Formula, Case, Functional, Remark, Oxygen 1s ionisation energy referred to the adsorbate-free surface's vacuum level after calibration against a single measured line [eV], Oxygen 1s core-electron binding energy shift (ΔCEBE) from the same level in the substrate [eV]
"hydroxylated monoclinic HfO2(-111), with 2.3 terminal OH and 2.3 bridging OH per nm²", "O atom (bonded to C and Hf; accepting an H bond from O) of intact adsorbed Hf(OMe)4, coverage 0.76 per nm²", PBEsol ΔSCF on r2SCAN+rVV10 geometries, "its lab check passed, but had no case like this; a bond of the surface opens", 536.14, 0.79